[r2SCAN meta-GGA] Al7Ni5Y (space group Imm2): free-carrier plasma energy without interband screening = 2.72 eV, minimum unscreened plasma energy over polarizations = 2.16 eV, first (lowest) plasmon energy = 17.13 eV, plasmonic quality factor −ε_1/ε_2 at 633 nm = 0.06, absorptance averaged over the solar spectrum in the opaque limit = 41 %, visible light transmission (VLT) through a 10 nm film = 28 %